Computed values

bare Cu(111), reaction RuO4 → RuO3* + O* at a full inhibitor layer of butyltrihydroxysilane (bound by Si(nBu)(OH)3 → SiC4H11O3* + ½ H2; 5.4 per nm²), less one molecule per cell,, 1.48 nm² cell, gas at 10 Pa; transition-state theory on rev-vdW-DF2//r2SCAN+rVV10 (remark: not checked against measurements; from a constrained structure, not a true saddle; the inhibitors move aside, over an unknown barrier; the rate leaves out the wait in a deeper state, so may be far too fast; the reference layer relaxed to a lower form; the top may be a constrained point on the way into the layer; with estimated vibrations); log10 of the site-normalised net rate (s⁻¹) at 150 °C, parallel reactions not considered -2.1; log10 of the site-normalised net rate (s⁻¹) at 250 °C, parallel reactions not considered -4.0; log10 of the site-normalised net rate (s⁻¹) at 350 °C, parallel reactions not considered -5.3
a-Si3N4 with an areal density of 4.3 per nm² for NH2 and 4.3 per nm² for NH, reaction N-H* + Ru(EtCp)2 → N-Ru(EtCp)* + EtCpH (Ru(EtCp)2 = bis(ethylcyclopentadienyl)ruthenium) at a full inhibitor layer of 1,2-ethanedithiol (bound by ethanedithiol + NH2* → C2H5S2* + NH3; 3.4 per nm²), 1.16 nm² cell, gas at 10 Pa; transition-state theory on rev-vdW-DF2//r2SCAN+rVV10 (remark: not checked against measurements; an unconfirmed saddle; crowded by its periodic images; its edge-sharing tetrahedra may be unusually reactive; one patch of a glass that a learned potential made; the reference layer relaxed to a lower form; the separated products may be too high; the slab has a lower form; with estimated vibrations); log10 of the site-normalised net rate (s⁻¹) at 150 °C, parallel reactions not considered -32.1; log10 of the site-normalised net rate (s⁻¹) at 250 °C, parallel reactions not considered -26.3; log10 of the site-normalised net rate (s⁻¹) at 350 °C, parallel reactions not considered -22.3
amorphous HfO2 with 6.7 OH per nm², carrying the product of O-H* + MoOF4 → O-MoOF3* + HF, reaction MoOF3* + H2 → MoHF3(OH)*, 1.19 nm² cell, gas at 10 Pa; transition-state theory on rev-vdW-DF2//r2SCAN+rVV10 (remark: not checked against measurements; one patch of a glass that a learned potential made; the precursor's own reaction is doubtful; the product can fall back, so it assumes a further step that takes 1 s; with estimated vibrations); log10 of the site-normalised net rate (s⁻¹) at 150 °C, parallel reactions not considered -19.8; log10 of the site-normalised net rate (s⁻¹) at 250 °C, parallel reactions not considered -18.0; log10 of the site-normalised net rate (s⁻¹) at 350 °C, parallel reactions not considered -16.7; log10 of the site-normalised net rate (s⁻¹) at 450 °C, parallel reactions not considered -15.8
bare W(110), reaction C9H13O3Si* + H2O → SiPh(OMe)3 + OH* at a full inhibitor layer of trimethoxy(phenyl)silane (bound by SiPh(OMe)3 → SiC9H13O3* + ½ H2; 1.3 per nm²), 1.48 nm² cell, gas at 10 Pa; transition-state theory on r2SCAN+rVV10 (remark: this method missed its lab check on layers' densities and losses; a higher saddle may lie on the way; crowded by its periodic images; includes a rearrangement of the surface; some of the layer's molecules broke further as it was packed; the loss may only thin the layer); log10 of the site-normalised net rate (s⁻¹) at 150 °C, parallel reactions not considered -22.0; log10 of the site-normalised net rate (s⁻¹) at 250 °C, parallel reactions not considered -13.5; log10 of the site-normalised net rate (s⁻¹) at 350 °C, parallel reactions not considered -8.1; log10 of the site-normalised net rate (s⁻¹) at 450 °C, parallel reactions not considered -5.5